DFT results

[HSE06-D3(BJ)//r2SCAN+rVV10] a-HfO2 (6.7 OH/nm²), reaction O-H* + Hf(NO3)4 → O-Hf(NO3)3* + HNO3 at a full inhibitor layer of butanethiol (bound by BuSH + OH* → C4H9S* + H2O; 3.3 per nm²), less one molecule per cell,, 1.19 nm² supercell (remark: not checked against measurements; one patch of a glass that a learned potential made): reaction energy including product desorption, relative to the separated reactants = -0.66 eV